compound & case & method & remark & result \\
\hline
alpha-cristobalite SiO2 (101) with NH2 sites at an areal density of 4.9 per nm² & reaction N-H* + AlCl3 → N-AlCl2* + HCl (first ligand exchange), 1.63 nm² surface cell & ωB97M-V//r2SCAN+rVV10 & not checked against measurements; the surface is metastable, as it has a lower form & pre-reaction adsorption energy, negative when bound -2.30 eV; net reaction energy including product desorption, from separated reactants to separated products -0.91 eV; energy of the separated products relative to the separated reactants, at the best site found -0.96 eV; product-complex energy relative to the separated reactants (products adsorbed, not yet desorbed) -1.29 eV; desorption energy E_des (gaseous product) 0.38 eV \\
bare Si(001)-(2×1) surface, biaxial strain −1.5% & reaction SiH2Cl2(g) → SiHCl2* + H* (dissociative adsorption) at the two atoms of one dimer (bare Si and bare Si), 2.29 nm² surface cell & HSE06-D3(BJ)//r2SCAN+rVV10 & not checked against measurements & pre-reaction adsorption energy, negative when bound -0.64 eV; E(product) − E(separated reactants) -2.49 eV \\
otherwise H-covered Si(001)-2×1 & reaction SiHCl3(g) → SiHCl2* + Cl* (dissociative adsorption; SiHCl2 goes to the Ge atom and Cl to the Si atom) at neighbouring atoms of two dimers in one row (bare Si and bare Ge), 2.36 nm² cell & RPBE//r2SCAN+rVV10 & not checked against measurements & pre-reaction adsorption energy, negative when bound 0.25 eV; E(product) − E(separated reactants) -1.56 eV \\
pristine (0001) facet of β-phase Si3N4 & etch step CH3F(g) → CH3 (on 1 N) + F (on 1 Si) (CH3F breaking its C-F bond), 1.50 nm² surface cell & HSE06-D3(BJ)//r2SCAN+rVV10 & not checked against measurements; the surface is metastable, as it has a lower form & initial-state adsorption energy Ead (negative for binding) -1.11 eV; energy change on forming the product from the separated reactants -4.44 eV \\
clean buckled-dimer Ge(100)-p(2×2) & reaction Hf(NEtMe)4 → Hf(NEtMe)3* + NEtMe* (dissociative adsorption), 1.28 nm² surface cell & RPBE//r2SCAN+rVV10 & not checked against measurements & pre-reaction adsorption energy, negative when bound 0.43 eV; E(product) − E(separated reactants) 0.45 eV; best-site reaction energy, separated reactants to product (best of the sites found) 0.67 eV \\